Calculated properties

[rev-vdW-DF2//r2SCAN+rVV10] bare TiN(100), bis(ethylbenzene)molybdenum adsorbed on a full inhibitor layer of ethanol (bound by EtOH → C2H5O* + ½ H2; 6.7 per nm²), 1.78 nm² cell (remark: not checked against measurements; its electronic state is in doubt): adsorption energy for molecular (undissociated) adsorption, negative if favorable = -0.60 eV